Simulation summary

Q: What does GGA-PBEsol give for Si substituting for O in ceria (CeO2) (Fm-3m) (1 in 32)?
A: The ⟨d_NN⟩ (dopant site, 4-fold coordination) is 1.918 Å and the relative variation of the volume per atom is 4.885 %.